Simulation summary

(001) silicon with ZrO₂ over an interlayer of SiO₂, O atom (bonded to 3 Zr at 2.08 to 2.17 Å; 4.4 Å into the amorphous ZrO2 from the SiO2/ZrO2 interface nearest the channel's upper face) in a stack / r²SCAN ΔSCF on HSE06 geometries (remark: atoms' shifts narrowly missed their lab check; one small model of the interface; a final state kept from drawing electrons into an empty level; includes this model's interface dipole) / O 1s core-level shift relative to the mean binding energy inside the amorphous SiO₂ on the channel's top face: -1.86 eV